r²SCAN run on CuPt-ordered In0.5Ga0.5P (R3m) finished: energy relative to the P-4m2 phase = 12.69 meV atom⁻¹
GGA-PBEsol run on tetragonal AgAlSe2 (silver aluminum selenide) (P4_2/m) finished: energy relative to the P-4m2 phase = 36.99 meV atom⁻¹